Calculations on AlGaAs2 [P4/mmm] with GFN1-xTB (tight binding) yield a shear modulus (Hill average) of 28.63 GPa, a Young's modulus (Hill average) of 76.55 GPa and an energy of mixing from AlAs and GaAs in the Fm-3m structure of -15.82 meV/atom.

Calculations on zinc-blende GeC [F-43m] with PET-OMat-S (machine-learned potential) yield a shear modulus (Hill average) of 142.1 GPa, a Young's modulus (Hill average) of 330.2 GPa, an energy of mixing from Ge and C in the Fd-3m structure of 366.2 meV/atom, a Poisson's ratio (Hill average) of 0.162, a longitudinal speed of sound in a polycrystal of 7.817 km/s and a transverse speed of sound in a polycrystal of 4.964 km/s.